## Nb4Ru4Ir (space group I4/mmm)
r²SCAN results
unscreened plasma energy of free electrons: 4.42 eV
least unscreened plasma energy over polarisations: 3.41 eV
lowest plasmon: 10.34 eV
sunlight absorbed by an opaque piece: 36 %
daylight through a 10 nm film: 12 %
width of hyperbolic range: 0.00 eV

## Na3Li3MnBr8 (space group R-3m, No. 166)
r²SCAN+U+rVV10 results
field gradient Vzz (Na): -0.22 ×10²¹ V/m²
field gradient's asymmetry (Na): 0.11
quadrupole coupling size (Na): 0.544 MHz
highest NQR line (Na): 0.272 MHz
field gradient Vzz (Li): 0.00 ×10²¹ V/m²
field gradient Vzz (Mn): 0.42 ×10²¹ V/m²

## Hf2Te3 (space group R-3, No. 148)
r²SCAN+rVV10 results
states at the Fermi level: 0.37 per eV per atom

## MgTaCo2 (space group P4/mmm, No. 123)
r²SCAN results
mean interband ε2 from 800 to 2500 nm: 20

## SrMg2Zn4 (space group I4/mmm, No. 139)
r²SCAN results
absorption of a small sphere in water (400 to 700 nm): 10 μm²/μm³
absorption of a small sphere in water (700 to 1350 nm): 2.7 μm²/μm³

## Y2Zn3 (space group Immm)
r²SCAN results
interband ε2 (0.5 eV): 52
interband ε2 (0.75 eV): 47
interband ε2 (1 eV): 46
interband ε2 (1.25 eV): 30
interband ε2 (1.5 eV): 21
interband ε2 (2 eV): 12

## TiCoIr6 (space group P4/mmm, No. 123)
r²SCAN results
states at the Fermi level: 0.76 per eV per atom

## CaTiIr2Si (space group I-4m2, No. 119)
r²SCAN results
states at Fermi level with spin-orbit coupling: 0.54 per eV per atom
cohesive energy with spin-orbit coupling: 5.68 eV/atom

## KNaMnBr4 (space group P21/m)
r²SCAN+U+rVV10 results
hole mass (along b): 0.54 m_e

## Ti2TaPtN (space group P4/mmm, No. 123)
r²SCAN results
formation energy: -1.1 eV per atom

## RaSb (space group P-62m, No. 189)
r²SCAN+rVV10 results
electrons per atom (filled shells, Sb 5s): 1.8
band centre from the valence band top (filled shells, Sb 5s): -8.11 eV
electrons per atom (filled shells, Sb 5p): 4.5
band centre from the valence band top (filled shells, Sb 5p): -1.27 eV

## C7H12ClO6P (space group P-1)
r²SCAN+rVV10 results
distance to the next valence band: 0.05 eV

## CrIr4 (space group I4/m, No. 87)
r²SCAN results
elastic constant (C16): -43.4 GPa

## USbAs (space group P4/nmm, No. 129)
r²SCAN results
electrons per atom (filled shells, U 6d): 2.6
electrons per atom (filled shells, U 5f): 2.9
band centre from the Fermi level (filled shells, U 5f): -0.84 eV
electrons per atom (filled shells, Sb 5s): 1.6
band centre from the Fermi level (filled shells, Sb 5s): -9.49 eV
electrons per atom (filled shells, Sb 5p): 3.2

## CoRhIr2 (space group C2/m, No. 12)
r²SCAN results
elastic constant (C46): 35.9 GPa

## Ca2RhGa2 (space group C2/m, No. 12)
r²SCAN results
plasma frequency: 3.01 eV
rms Fermi velocity: 4.29 ×10⁵ m/s
resistivity times mean free path: 24.9 ×10⁻¹⁶ Ω m²
lowest plasma frequency: 1.89 eV
highest plasma frequency: 3.96 eV
resistivity times mean free path along best axis: 15.2 ×10⁻¹⁶ Ω m²

## Ce3N4 (space group R-3m)
r²SCAN results
mean Bader charge (Ce): 2.02 e
mean Bader charge (N): -1.51 e

## Sr2Ir5Si4 (space group Fmmm, No. 69)
r²SCAN results
elastic constant (C11): 322 GPa
elastic constant (C12): 62.2 GPa
elastic constant (C13): 130 GPa
elastic constant (C22): 207 GPa
elastic constant (C23): 108 GPa
elastic constant (C33): 218 GPa

## TlNpCl6 (space group P-31c, No. 163)
r²SCAN+U results
magnetisation: 0.089 T

## CaYCuS3 (space group Pnma, No. 62)
r²SCAN results
electrons per atom (filled shells, Y 4d): 1.9
electrons per atom (filled shells, Cu 3d): 9.7
band centre from the valence band top (filled shells, Cu 3d): -1.95 eV
electrons per atom (filled shells, S 3p): 5.0
band centre from the valence band top (filled shells, S 3p): -3.00 eV

## Y5AuSn3 (space group P63/mcm)
r²SCAN results
bulk modulus: 68 GPa

## Pd3Ga2S2 (space group R-3m, No. 166)
r²SCAN results
electrons per atom (filled shells, S 3p): 4.4
band centre from the Fermi level (filled shells, S 3p): -4.19 eV

## Tl2PuO2F4 (space group C2/m, No. 12)
r²SCAN results
site moments (Pu): 1.66 μB
site moments (O): -0.10 μB

## Ni2SnSe3 (space group R-3m, No. 166)
r²SCAN+rVV10 results
interband ε2 (0.5 eV): 54
interband ε2 (0.75 eV): 23
interband ε2 (1 eV): 21
interband ε2 (1.25 eV): 32
interband ε2 (1.5 eV): 27
interband ε2 (2 eV): 23